Calculations on CsPI₃ (No. 14) with G0W0 with spin-orbit coupling yield a calculated band gap of 3.14 eV. With a hydrogen-like model (on r²SCAN+rVV10's band mass), we obtain for the point defect Alᵢ in Bi₃SbTe₆ (No. 11) (remark: a hydrogen-like estimate) a defect's donor level, below the conduction-band bottom of 0.00 eV. With r2SCAN, we obtain for Dy₄Zr₃SnO₁₄ (No. 166) (remark: 4f moments left out) a net magnetic moment of 0.00 μB/atom. Calculations on PbZrO₄ (No. 88) with G0W0 from r²SCAN (with r²SCAN's spin-orbit coupling added) yield a calculated least direct gap by G0W0 with spin-orbit coupling of 3.06 eV and a calculated excess of the least direct gap over the band gap by G0W0 with spin-orbit coupling of 0.00 eV.